Crystal  Space group  Case  Functional  ⁷⁵As nuclear quadrupole coupling constant [MHz]  Voronoi spin population of the atom [electrons]
zinc-blende GaAs  F-43m  complex of the Ga vacancy and a S dopant on an As site, charge -1, spin 1/2, about Cs symmetry, nucleus: As with 3 Ga at 2.43 to 2.47 Å, with the most spin, mean of 2 alike  DD-PBE0 on HSE06 geometries  39.9  0.228